DFT results

PBE0-D3(BJ) gives the gas-phase reaction AlMe2Cl(thf) → AlMe2Cl + THF (thf: tetrahydrofuran) an Al-O bond length to the leaving ligand in the reactant of 1.950 Å, a total Wiberg-Mayer bond order to the leaving ligand of 0.36, an inverse compliance constant of the breaking bond of 114 N/m, a net Bader charge on the leaving group in the reactant of 0.00 e and an electronic bond dissociation energy without fragment relaxation of 147 kJ/mol.

PBE0-D3(BJ) predicts that the gas-phase reaction AlMe3(OMe2) → AlMe3 + Me2O has an Al-O bond length to the leaving ligand in the reactant of 2.023 Å, a total Wiberg-Mayer bond order to the leaving ligand of 0.33, an inverse compliance constant of the breaking bond of 81 N/m, a net Bader charge on the leaving group in the reactant of -0.01 e and an electronic bond dissociation energy without fragment relaxation of 106 kJ/mol.

PBE0-D3(BJ) gives the gas-phase reaction AlMe2(OEt) → AlMe2 + OEt an Al-O bond length to the leaving ligand in the reactant of 1.698 Å, a total Wiberg-Mayer bond order to the leaving ligand of 0.81, an inverse compliance constant of the breaking bond of 384 N/m, a net Bader charge on the leaving group in the reactant of -0.85 e and an electronic bond dissociation energy without fragment relaxation of 482 kJ/mol.

PBE0-D3(BJ) predicts that the gas-phase reaction AlMe2(OCH2CF3) → AlMe2 + OCH2CF3 has an Al-O bond length to the leaving ligand in the reactant of 1.714 Å, a total Wiberg-Mayer bond order to the leaving ligand of 0.75, an inverse compliance constant of the breaking bond of 351 N/m, a net Bader charge on the leaving group in the reactant of -0.87 e and an electronic bond dissociation energy without fragment relaxation of 500 kJ/mol.

PBE0-D3(BJ) gives the gas-phase reaction Al(dmamp)3 → Al(dmamp)2 + dmamp (dmamp: 1-dimethylamino-2-methyl-2-propoxo) an Al-O bond length to the leaving ligand in the reactant of 1.719 Å, an Al-N bond length to the leaving ligand in the reactant of 4.465 Å, a total Wiberg-Mayer bond order to the leaving ligand of 0.68, an inverse compliance constant of the breaking bond of 322 N/m, a net Bader charge on the leaving group in the reactant of -0.86 e and an electronic bond dissociation energy without fragment relaxation of 507 kJ/mol.

PBE0-D3(BJ) gives the gas-phase reaction AlCl2(OAc) → AlCl2 + OAc an Al-O bond length to the leaving ligand in the reactant of 1.872 Å, a total Wiberg-Mayer bond order to the leaving ligand of 0.80, a net Bader charge on the leaving group in the reactant of -0.84 e and an electronic bond dissociation energy without fragment relaxation of 566 kJ/mol.

PBE0-D3(BJ) gives the gas-phase reaction Al(NMe2)2(OiPr) → Al(NMe2)2 + OiPr an Al-O bond length to the leaving ligand in the reactant of 1.690 Å, a total Wiberg-Mayer bond order to the leaving ligand of 0.79, an inverse compliance constant of the breaking bond of 382 N/m, a net Bader charge on the leaving group in the reactant of -0.85 e and an electronic bond dissociation energy without fragment relaxation of 477 kJ/mol.

PBE0-D3(BJ) gives the gas-phase reaction AlBr3(thf) → AlBr3 + THF (thf: tetrahydrofuran) an Al-O bond length to the leaving ligand in the reactant of 1.889 Å, a total Wiberg-Mayer bond order to the leaving ligand of 0.38, an inverse compliance constant of the breaking bond of 155 N/m, a net Bader charge on the leaving group in the reactant of 0.00 e and an electronic bond dissociation energy without fragment relaxation of 191 kJ/mol.

PBE0-D3(BJ) predicts that the gas-phase reaction AlMe2(dmae) → AlMe2 + dmae (dmae: 2-dimethylaminoethoxo) has an Al-O bond length to the leaving ligand in the reactant of 1.760 Å, an Al-N bond length to the leaving ligand in the reactant of 2.079 Å, a total Wiberg-Mayer bond order to the leaving ligand of 1.02, a net Bader charge on the leaving group in the reactant of -0.84 e and an electronic bond dissociation energy without fragment relaxation of 591 kJ/mol.